First-principles data

Pm-3m Mg3NF3(100)/I4/mmm Ba2ZrO4(001) heterojunction by r2SCAN+rVV10 with HSE06 band edges => valence offset (film less substrate) 0.04 eV, conduction offset (film less substrate) 0.92 eV
amorphous Ga0.8Sr0.2O1.4 on 4H-SiC by r2SCAN with hybrid band edges (remark: a learned potential made the glass; this method failed a lab check: barrier for electrons) => electron barrier -0.942 eV